Simulation summary

B3LYP-D4/C-PCM predicts that the second intermediate in the aqueous cleavage of the Si-P bond of SiF3-PH2 (a cluster model of phosphorus-doped silicon) by F⁻ (3 further explicit waters, etchant at 1 mol/L, associative path; at this point: adduct) has a r(Si–P_leaving) of 2.351 angstrom, an interatomic distance between Si and O in the new bond of 1.981 angstrom and an angle of the new bond relative to the bond to the leaving group of 91 degrees.